DFT results

formula; system; theory; remark; result
AlMe2Cl on clean TiN(100); coverage 0.86 per nm², intact; rev-vdW-DF2; -; shortest Cl(adsorbate)-Ti(surface) bond length 2.62 angstrom
ZrCl₄ adsorbed on bare rutile-phase TiO₂(110); coverage 0.87 per nm², intact; r2SCAN+rVV10; at best metastable, as a reacted form is lower in r2SCAN+rVV10; "shortest Cl(adsorbate)-Ti(surface) bond length 2.42 angstrom; shortest Zr(adsorbate)-O(surface) bond length 2.10 angstrom; largest Zr-Cl bond length change, adsorbed minus free molecule 0.355 angstrom"